We ran transition-state theory on ωB97M-V//PBE0-D3(BJ) with Lindemann falloff on the gas-phase reaction CH3N(CH3)CH2CHNCH3 → HN(CH3)2 + CH2CHNCH2 (remark: this method missed its lab check on main-group rates) and found that its log10(k/s⁻¹) at 300 °C and 100 Pa N2 is -16.4.
We ran r2SCAN+rVV10 on the reaction Ru(EtCp)2 → C14H17Ru* + H* (by C-H scission; Ru(EtCp)2 = bis(ethylcyclopentadienyl)ruthenium) at a full inhibitor layer of aniline (bound by aniline → C6H6N* + ½ H2; 2.6 per nm²) on clean (110) surface of molybdenum (1.54 nm² cell) (remark: an unconfirmed saddle) and found that its TS bond length of the reacting C–H pair is 1.94 Å, its TS bond length of the reacting H–Mo pair is 3.39 Å and its TS bond length of the reacting C–Mo pair is 3.89 Å.
When the dissociation of adsorbed SiH2Br2 into adsorbed SiH2Br and Br on W(110) is calculated with r2SCAN+rVV10//rev-vdW-DF2 (remark: not checked against measurements), the reaction energy with each species adsorbed separately is -1.10 eV.
When the reaction Si-O + HBr → Si-Br + H-O of one molecule with one Si-O bond in organosilicate glass (SiCOH) with two methyl groups to three Si (modelled as Si27C18O45H54) (at one 1.62 Å bond picked as typical, with the attacked Si bonded to 4 O, and the leaving O to 2 Si at an angle of 139° to the bond) is calculated with PBE0-D3(BJ) on r2SCAN+rVV10 geometries (remark: not checked against measurements; the glass is a bond-switching model), the ΔE(free molecule + empty glass → pre-reaction complex) is -0.41 eV.
We ran LAK on D0a MoNi3 (r2SCAN structure, axes a < c < b) and found that its Sharvin conductance per unit area through the (001) plane is 0.393 ×10¹⁵ S/m², its Sharvin conductance per unit area through the (100) plane is 0.471 ×10¹⁵ S/m², its Sharvin conductance per unit area through the (010) plane is 1.18 ×10¹⁵ S/m², its Sharvin conductance per unit area through the (110) plane is 0.818 ×10¹⁵ S/m², its Sharvin conductance per unit area through the (101) plane is 0.459 ×10¹⁵ S/m² and its Sharvin conductance per unit area through the (011) plane is 0.817 ×10¹⁵ S/m².
When the reaction O-H* + MoO2Cl2 → O-MoO2Cl* + HCl at a full inhibitor layer of acetylacetone (enol) (bound by Hacac + OH* → C5H7O2* + H2O; 0.7 per nm²) on methylated amorphous SiO2 with 2.8 Si-CH3/nm² and 1.4 OH/nm² (model of SiOCH) (1.45 nm² cell) is calculated with ωB97M-V//r2SCAN+rVV10 (remark: not checked against measurements; one patch of a glass that a learned potential made; the slab may have a lower form), the transition-state energy relative to the separated reactants is 1.36 eV, the ΔE‡ (from the adsorbed state) is 1.87 eV, the energy change of reaction from isolated reactants to adsorbed products is 0.27 eV and the reaction energy between isolated reactants and isolated products is 0.68 eV.
We ran ωB97X-D3(BJ) on gaseous BCl3(NH3)⁻ (doublet, in loosely held pieces, anion of: amminetrichloroboron) (remark: the ion is at best metastable) and found that its stockholder (Hirshfeld) charge on B is -0.12 e, its Hirshfeld charge on each Cl atom is -0.26 e, its Hirshfeld spin population on the B atom is 0.67 and its Hirshfeld spin population on each Cl atom is 0.11.
We ran CCSD(T)//PBE0-D3(BJ) on the gas-phase reaction MoH5 → MoH4 + H (remark: not checked against measurements) and found that its enthalpy of bond dissociation at 298 K is 217.5 kJ/mol.
When C on O's site next to Sc on Hf's site in monoclinic HfO2 in P21/c (charge +3, at a 3-fold site of O, C1 symmetry, atom: the defect's C, with 2 O, 2 Hf and 1 Sc as neighbours) is calculated with r2SCAN meta-GGA, the single-atom spring constant k_max along the stiffest direction with all other atoms clamped is 49.3 eV/Å², the second-largest eigenvalue of the single-atom Hessian (all other atoms frozen) is 30.5 eV/Å² and the minimum principal value of the onsite force-constant tensor Φ_ii (all other atoms clamped) is 14.5 eV/Å².
We ran ωB97M-V//ωB97X-D3(BJ) on gaseous Ru(CO)3(tBu-dad) (name: tricarbonyl(1,4-di-tert-butyl-1,4-diazabutadiene)ruthenium) and found that its r.m.s. radius of the orbital that loses an electron on vertical ionisation is 2.0 Å.
We ran r2SCAN+rVV10//rev-vdW-DF2 on the decomposition of chemisorbed or physisorbed CH3CH to surface-bound CH2CH and H on Co/Si-terminated CoSi(100) (remark: not checked against measurements; the slab's lower magnetic state isn't used) and found that its reaction energy with each species adsorbed separately is -0.05 eV.
When pyridine adsorbed on hydroxylated monoclinic ZrO2(-111), with 4.5 bridging OH per nm² (coverage 0.75 per nm², intact) is calculated with RPA@PBEsol//r2SCAN+rVV10 (remark: not checked against measurements), the energy of adsorption, negative when adsorption is favorable is -1.09 eV.
We ran ωB97M-V//ωB97X-D3(BJ) on the gas-phase dissociation Rh(MeCp)(CO)⁺ → Rh(CO)⁺ + MeCp (remark: not checked against measurements) and found that its dissociation energy at 0 K is 3.93 eV.
When gaseous Sn(vinyl) (name: vinyltin) is calculated with ωB97M-V//ωB97X-D3(BJ), the ground-state multiplicity is 2.
We ran r2SCAN meta-GGA on an N vacancy with added H near the interface of Si3N4 on Si(001) (0.1 Å into the Si from interface 1) (remark: one site in one model; includes a wider rearrangement of the stack; not checked against measurements) and found that its reaction energy ΔE for passivation with a reservoir of H2 molecules (Fermi level in the middle of the silicon band gap, negative when exothermic) is -1.15 eV.
We ran binary-encounter-Bethe (BEB) theory on Hartree-Fock orbitals with an ωB97M-V threshold on gaseous thiophene (remark: not checked against measurements) and found that its electron energy E_max at peak ionization cross section is 70 eV.
We ran r2SCAN ΔSCF on HSE06 geometries on an O atom (bonded to 2 Al at 1.69 to 1.71 Å with an angle of 121°; 2.5 Å into the amorphous Al2O3 from the interface) in a stack of Al2O3/Si(001) interface (remark: atoms' shifts narrowly missed their lab check; one small model of the interface) and found that its O 1s core-level shift with respect to the mean binding energy in the a-Al2O3 interior is -1.16 eV.
When the gas-phase dissociation ZnMe2(NHMe2) → ZnMe2 + HNMe2 is calculated with ωB97M-V//ωB97X-D3(BJ) (remark: not checked against measurements), the ΔE_diss(0 K) is 0.38 eV.
We ran rev-vdW-DF2 on a single Zn dopant replacing a host atom 3.8 Å under the Ir(100) surface (remark: this method missed its lab check on pure metals; the real surface reconstructs, unlike this one) and found that its formation energy of substitutional Zn on the Ir site (referenced to the elemental solids) is 0.06 eV.
We ran r2SCAN meta-GGA on a freestanding nanowire (growth direction [2-1-10], diameter 0.48 nm) of NbSi2 in #180 (6 atoms per repeat, as Nb2Si4, 300 K, current along the wire) (remark: not checked against measurements; partly reconstructed from the ideal cut) and found that its ballistic conductance G_b with E_F shifted by -0.2 eV is 0.982 G₀, its ballistic conductance G_b with E_F shifted by -0.1 eV is 0.548 G₀, its ballistic conductance G_b with E_F shifted by +0.1 eV is 0.451 G₀ and its ballistic conductance G_b with E_F shifted by +0.2 eV is 2.70 G₀.
When a two-atom system of uncharged K and La in free space (lowest electronic state found, positive if the La end is positive) is calculated with scalar-relativistic r2SCAN, the electric dipole moment μ(r = 1.2 Å) is 2.54 D, the electric dipole moment μ(r = 1.3 Å) is 0.02 D, the electric dipole moment μ(r = 1.4 Å) is 0.59 D, the electric dipole moment μ(r = 1.5 Å) is 0.34 D, the electric dipole moment μ(r = 1.6 Å) is 0.34 D and the electric dipole moment μ(r = 1.8 Å) is -0.53 D.
We ran rev-vdW-DF2 on H loss from C6H6* to give H* and cyclic CCHCHCHCHCH* on Cu(111) (remark: not checked against measurements) and found that its reaction energy with each species adsorbed separately is 0.92 eV.
When the pre-reaction complex of the gas-phase protolysis BBr3 + CH3OH → BBr2OCH3 + HBr (singlet) is calculated with PBE0-D3(BJ)//ωB97X-D3(BJ) (remark: not checked against measurements), the H_rel (298 K, separated reactants as zero) is -56.7 kJ/mol.
We ran HSE06 on r2SCAN+rVV10 geometries on wurtzite-structure AlN with 50% of its cation sites occupied by Sc ((0001) film at 0% biaxial strain, one quasi-random Al24Sc24N48 cell, lowest unconstrained path found for polarization reversal in 48 formula units) and found that its calculated bandgap (at the transition state) is 2.9 eV.